According to r2SCAN, CaPtZn4 in F-43m has a mean atomic volume of 15.5 Å3/atom. At the r2SCAN level, AsAu3Sn4 in Cmmm shows a mean atomic volume of 23.1 Å3/atom. At the r2SCAN+rVV10 level, GdS4SiTl in P2_1 shows a mean atomic volume of 24.4 Å3/atom. According to r2SCAN+U, CeYb(PO4)2 in C2 has a mean atomic volume of 12.5 Å3/atom. According to r2SCAN+rVV10, C6H2O2F4 in P2_1/c has a mean atomic volume of 10.1 Å3/atom. According to r2SCAN+rVV10, Ce2LiRb3S6 in C2/m has a mean atomic volume of 27.4 Å3/atom. At the r2SCAN level, Pt14TaV in P4/mmm shows a mean atomic volume of 15.2 Å3/atom. At the r2SCAN+U level, MgMnF5 in P-1 shows a mean atomic volume of 12.4 Å3/atom.